BaNiO5Tm2 (Immm, No. 71)
functional: r²SCAN
first peak position above the first inflection point: 5.6 eV

Cu3F6KO8P3 (C2/c, No. 15)
functional: r²SCAN
first peak position above the first inflection point: 0.4 eV